Ba4Y2Cu6NiO15 [Cm]
functional: r2SCAN+U
electrons per atom (filled shells, Ba 5p): 5.9
band centre from the Fermi level (filled shells, Ba 5p): -10.95 eV
electrons per atom (filled shells, Y 4d): 1.2
band centre from the Fermi level (filled shells, Y 4d): -3.30 eV
electrons per atom (filled shells, Cu 3d): 9.2
band centre from the Fermi level (filled shells, Cu 3d): -3.91 eV

Mg3Bi [I4/mmm]
functional: DFT-r2SCAN
reflectance (450 nm): 66 %
reflectance (550 nm): 73 %
reflectance (633 nm): 70 %
reflectance (650 nm): 70 %